Calculated properties

DD-r²SCAN run on B1 magnesia, Cr-on-Mg substitution, total magnetic moment 3 μB for q = +1 and 4 μB for q = 0 (remark: such values missed their lab check) finished: reorganisation energy λ for q = +1, starting at the q = 0 equilibrium geometry = 1.74 eV, dimensionless Huang–Rhys coupling constant S for the defect relaxing in charge state +1 from its charge 0 geometry = 24, effective vibrational energy ħΩ of the charge +1 state along the +1/0 configuration coordinate = 68 meV, reorganisation energy λ for q = 0, starting at the q = +1 equilibrium geometry = 1.84 eV, dimensionless Huang–Rhys coupling constant S for the defect relaxing in charge state 0 from its charge +1 geometry = 26, effective vibrational energy ħΩ of the charge 0 state along the +1/0 configuration coordinate = 67 meV
HISS run on monoclinic hafnium dioxide, Ti-on-Hf substitution next to a F-on-O substitution, O site, CN = 3 (Hf), d_avg = 2.08 Å, M = 0 μB (q = +1), 1 μB (q = 0), metastable at q = 0 (remark: such values missed their lab check) finished: reorganisation energy λ for q = +1, starting at the q = 0 equilibrium geometry = 1.17 eV, dimensionless Huang–Rhys coupling constant S for the defect relaxing in charge state +1 from its charge 0 geometry = 21, effective vibrational energy ħΩ of the charge +1 state along the +1/0 configuration coordinate = 51 meV, reorganisation energy λ for q = 0, starting at the q = +1 equilibrium geometry = 1.23 eV, dimensionless Huang–Rhys coupling constant S for the defect relaxing in charge state 0 from its charge +1 geometry = 23, effective vibrational energy ħΩ of the charge 0 state along the +1/0 configuration coordinate = 48 meV
DD-r²SCAN run on 4H-SiC (P63mc), Cl on C's site next to a vacancy of Si, on the hexagonal site of C and the quasi-cubic site of Si, net spin 1 μB at charge 0 and 0 μB at charge -1 (remark: such values missed their lab check) finished: reorganisation energy λ for q = 0, starting at the q = -1 equilibrium geometry = 0.39 eV, dimensionless Huang–Rhys coupling constant S for the defect relaxing in charge state 0 from its charge -1 geometry = 5.5, effective vibrational energy ħΩ of the charge 0 state along the 0/-1 configuration coordinate = 63 meV, reorganisation energy λ for q = -1, starting at the q = 0 equilibrium geometry = 0.42 eV, dimensionless Huang–Rhys coupling constant S for the defect relaxing in charge state -1 from its charge 0 geometry = 5.8, effective vibrational energy ħΩ of the charge -1 state along the 0/-1 configuration coordinate = 67 meV
DD-r²SCAN run on diamond cubic Si (Fd-3m), In on Si's site next to interstitial Cr, net spin 4 μB at charge +1 and 5 μB at charge 0 (remark: such values missed their lab check) finished: reorganisation energy λ for q = +1, starting at the q = 0 equilibrium geometry = 0.08 eV, dimensionless Huang–Rhys coupling constant S for the defect relaxing in charge state +1 from its charge 0 geometry = 4.7, effective vibrational energy ħΩ of the charge +1 state along the +1/0 configuration coordinate = 18 meV, reorganisation energy λ for q = 0, starting at the q = +1 equilibrium geometry = 0.08 eV, dimensionless Huang–Rhys coupling constant S for the defect relaxing in charge state 0 from its charge +1 geometry = 4.8, effective vibrational energy ħΩ of the charge 0 state along the +1/0 configuration coordinate = 17 meV
DD-r²SCAN run on monoclinic zirconium oxide (P21/c), Mn-on-Zr substitution, total magnetic moment 4 μB for q = +1 and 3 μB for q = 0 (remark: the spin is unsure; from an extrapolated curve; such values missed their lab check) finished: reorganisation energy λ for q = +1, starting at the q = 0 equilibrium geometry = 1.15 eV, dimensionless Huang–Rhys coupling constant S for the defect relaxing in charge state +1 from its charge 0 geometry = 30
HSE06 run on β-silicon nitride, C-on-Si substitution, total magnetic moment 1 μB for q = -1 and 0 μB for q = -2 (remark: one charge is never the lowest (negative U); such values missed their lab check) finished: reorganisation energy λ for q = -1, starting at the q = -2 equilibrium geometry = 1.96 eV, dimensionless Huang–Rhys coupling constant S for the defect relaxing in charge state -1 from its charge -2 geometry = 35, effective vibrational energy ħΩ of the charge -1 state along the -1/-2 configuration coordinate = 52 meV, reorganisation energy λ for q = -2, starting at the q = -1 equilibrium geometry = 1.60 eV, dimensionless Huang–Rhys coupling constant S for the defect relaxing in charge state -2 from its charge -1 geometry = 20, effective vibrational energy ħΩ of the charge -2 state along the -1/-2 configuration coordinate = 77 meV
r²SCAN run on quartz (silicon dioxide) (P3221), P-on-Si substitution next to a B-on-Si substitution, total spin moment of 0 μB in the 0 charge state and 1 μB in the -1 charge state, with a metastable structure in the 0 charge state (remark: one charge is never the lowest (negative U); such values missed their lab check) finished: reorganisation energy λ for q = 0, starting at the q = -1 equilibrium geometry = 3.52 eV, dimensionless Huang–Rhys coupling constant S for the defect relaxing in charge state 0 from its charge -1 geometry = 80, effective vibrational energy ħΩ of the charge 0 state along the 0/-1 configuration coordinate = 41 meV, effective vibrational energy ħΩ of the charge -1 state along the 0/-1 configuration coordinate = 43 meV, full width at half maximum of the emission band at 0 K for hole capture at charge -1 = 0.81 eV
r²SCAN run on w-aluminum nitride, P-on-N substitution, total spin moment of 0 μB in the +2 charge state and 1 μB in the +1 charge state, with a metastable structure in the +2 charge state (remark: one charge would lose its carrier to a band; such values missed their lab check) finished: reorganisation energy λ for q = +1, starting at the q = +2 equilibrium geometry = 3.18 eV